DFT results

Ag2UO4 [No. 139] by DFT-r2SCAN → volume 15.4 Å³ per atom
UMo4C4 [No. 87] by DFT-r2SCAN → elastic constant C33 402.9 GPa, elastic constant C44 135.8 GPa, Poisson's ratio (Hill average) 0.291, longitudinal speed of sound in a polycrystal 6.113 km/s, transverse speed of sound in a polycrystal 3.317 km/s, elastic Debye temperature 479.6 K
PdV2Te6 [No. 12] by r2SCAN+D3(BJ) → energy of formation -0.35 eV per atom
ordered Ba0.75Sr0.25Po [No. 221] by DFT-r2SCAN → bulk modulus 28 GPa
V5MnFe4 [No. 123], +1.5% biaxial strain in the (001) plane by PBEsol+DMFT → largest lasting moment of a d shell in the paramagnet 0.719 μB, largest instantaneous moment of a d shell 1.880 μB, mass enhancement of the quasiparticles 1.752
Cd3Zn2Te5 [Cm], +0.8% biaxial strain in the (100) plane by DFT-r2SCAN → lattice constant a 14.96 Å, lattice constant b 4.530 Å, lattice constant c 11.14 Å, density 5.618 g/cm³, mean distance to the nearest neighbour 2.711 Å, shortest distance from Zn to its first shell of neighbours 2.646 Å
C10H9IN2O [No. 2] by rVV10 → volume 10.7 Å³ per atom
Zr2VW3 [No. 123] by MACE-MPA-0 (machine-learned potential) → lowest optical phonon at the zone centre (negative if imaginary) 55.38 cm⁻¹